Q: What does PBEsol at r2SCAN's lattice give for C on Si's site next to S on O's site in alpha-quartz SiO2 in P3221 (charge +1, C1 symmetry)?
A: The average distance between the defect C atom and 3 neighboring O atoms is 1.297 Å.

Q: What does PBEsol at r2SCAN's lattice give for C in an interstitial position in baddeleyite (ZrO2) (charge state +4, C1 symmetry) (remark: the structure may be metastable in r2SCAN)?
A: The average distance between the defect C atom and 3 neighboring O atoms is 1.290 Å.